Calculated properties

Formula; Space group; System; Theory; Average strain perpendicular to the loading direction [%]
Mg2CdPI2Cl; P4/mmm; -2% uniaxial strain along [001]; DFT-PBE; 0.408
TiNbAlC; P-3m1; uniaxial strain ∥ [1-100]: +1.2%; DFT (LDA); -0.260
CaMg9Co2; P6/mmm; uniaxial strain ∥ [1-100]: +1.6%; DFT-PBEsol; -0.613
CdHgTe2; P3m1; -1.2% uniaxial strain along [1-100]; DFT-PBE; 0.403
ordered W0.75Mo0.25S2; P-6m2; uniaxial strain ∥ [1-100]: -0.5%; PBE+D3(BJ); 0.086
Hf4ZnSi; I422; uniaxial strain ∥ [110]: +1%; DFT-PBE; -0.287
ordered Hg0.5Zn0.5S; P63mc; uniaxial strain ∥ [1-100]: +0.75%; DFT (r2SCAN); -0.247
Ni3Cu; I4/mmm; uniaxial strain ∥ [110]: -3%; DFT-PBE; 0.881
Mg2ZnCdO4; P-4m2; uniaxial strain ∥ [110]: -2%; DFT-PBEsol; 0.883
BaPbTeSe; R3m; +1% uniaxial strain along [0001]; DFT-PBE; -0.346
Mg2CdZn3O6; R3; uniaxial strain ∥ [0001]: +1.2%; DFT-PBEsol; -0.389
Mn2CuAuIn8; P422; uniaxial strain ∥ [110]: -2%; DFT-PBE; 0.648
NaGa4; I4/mmm; -0.5% uniaxial strain along [001]; DFT-PBEsol; 0.119
ZnHgSSe; R3m; uniaxial strain ∥ [11-20]: -1%; DFT-PBEsol; 0.340
ordered Hf0.75Zr0.25O2; I-42m; uniaxial strain ∥ [001]: -2%; DFT-PBEsol; 0.234
Pb2SeTe; P4mm; -1% uniaxial strain along [001]; DFT (r2SCAN); 0.089
alpha-MoSi2; I4/mmm; +2.4% uniaxial strain along [001]; DFT-PBE; -0.410
LaAlGe (lanthanum aluminum germanide); I41md; uniaxial strain ∥ [110]: +0.75%; DFT-PBE; -0.108
wurtzite cadmium selenide; P63mc; uniaxial strain ∥ [0001]: -1.5%; DFT-PBEsol; 0.487
MgCdZnO3; P3m1; uniaxial strain ∥ [0001]: +1.5%; DFT-PBE; -0.450
NbWTe4; P-6m2; uniaxial strain ∥ [1-100]: +2%; rev-vdW-DF2; -0.497
tetragonal barium titanate; P4mm; uniaxial strain ∥ [001]: -2%; DFT-PBE; 0.433
CrMoN2; P3m1; -3% uniaxial strain along [1-100]; DFT-PBE; 0.696
Si2CGe; R3m; uniaxial strain ∥ [11-20]: +1.5%; DFT-PBE; -0.266
NaLaTi2O6; P4/mmm; -1.6% uniaxial strain along [110]; DFT-PBEsol; 0.444
Mn3ZnF8; P-42m; uniaxial strain ∥ [001]: -1.2%; DFT-PBEsol; 0.379
SrLaGaO4; I4mm; +2% uniaxial strain along [110]; DFT-PBEsol; -0.519
ordered PbS0.75Se0.25; R-3m; uniaxial strain ∥ [0001]: -0.8%; DFT-PBE; 0.267
stannite Ag2ZnSnTe4; -; uniaxial strain ∥ [001]: -4.5%; DFT-PBEsol; 1.954
CoNiSi4; I41/amd; uniaxial strain ∥ [110]: +1.6%; DFT-PBE; -0.415
ordered Hf0.25Zr0.75O2; P-4m2; uniaxial strain ∥ [110]: -1%; DFT-PBEsol; 0.215
Na2LaNdO4; I-4m2; uniaxial strain ∥ [110]: +2%; DFT-PBEsol; -0.729